## ScTiP [P4/nmm], (101) surface, 13.1 Å film
rev-vdW-DF2 results
workfunction: 3.32 eV

## CaCo2Sn2 [I4/mmm], (100) surface, 4.2 Å film
MS1 results
workfunction: 3.88 eV

## NiRhNb [Amm2], (010) face, 3.6 Å thin film
r2SCAN+rVV10 results
workfunction: 4.25 eV

## Pd3Sb2 [Ibam], (010) face, 21.7 Å thin film
rMS-RPBEl results
workfunction: 4.37 eV

## ScInAl [P-6m2], (11-20) surface, 13.9 Å film
N12 results
workfunction: 3.95 eV

## Sn4Pd2La3 [C2/m], (010) face, 4.7 Å thin film
HSE06 results
workfunction: 3.17 eV

## Ru2CoNiGe4 [Cm], (010) surface, 5.6 Å film
r2SCAN results
workfunction: 4.81 eV

## V2Ti2C3N [R-3m], (11-20) face, 7.4 Å thin film
PBEsol results
workfunction: 3.94 eV

## Zr4RuRh [P4/mmm], (101) surface, 15.6 Å film
OFR2 results
workfunction: 3.03 eV

## ordered Ta0.5Nb0.5W [P4/mmm], (110) face, 9.1 Å thin film
HSEsol+SOC results
workfunction: 4.92 eV

## SrMg2PtGa, (100) film, about 9 Å thick
AM05 results
workfunction: 2.79 eV

## CeTiGe [P4/nmm], (100) surface, 4.0 Å film
PBEsol results
workfunction: 2.98 eV

## Zr2GaN [R3m], (11-20) surface, 6.4 Å film
r2SCAN results
workfunction: 3.07 eV

## Ni2PtCo4 [R3m], (11-20) face, 6.4 Å thin film
EV93 results
workfunction: 4.00 eV

## SrKSb [P6_3/mmc], (10-10) face, 5.0 Å thin film
PBEsol results
workfunction: 3.21 eV

## GaMg8 [I4/mmm], (001) face, 8.8 Å thin film
PBEsol results
workfunction: 3.67 eV

## Y5PtAu4 [P4/mmm], (110) surface, 10.0 Å film
HSE06 results
workfunction: 3.27 eV

## IrCo3 [P-6m2], (11-20) surface, 5.2 Å film
r2SCAN results
workfunction: 4.80 eV

## SrPdP [I41md], (100) surface, 10.5 Å film
BLYP results
workfunction: 3.04 eV

## Cu3Pt3Co [R3m], (11-20) face, 6.6 Å thin film
PBEsol results
workfunction: 4.90 eV

## Al2Ga2Mn3, (100) slab, thickness ≈ 8 Å, indices referred to the ordered cell
HSE06 results
remark: doubtful
workfunction: 4.48 eV

## GaRhV2 [I4/mmm], (100) face, 6.2 Å thin film
PBEsol results
workfunction: 4.63 eV

## Nb4VGa3 [I4/mcm], (101) surface, 11.1 Å film
r2SCAN results
workfunction: 3.98 eV

## Pt4Ru5 [I4/mmm], (001) face, 7.6 Å thin film
HSE06 results
workfunction: 5.31 eV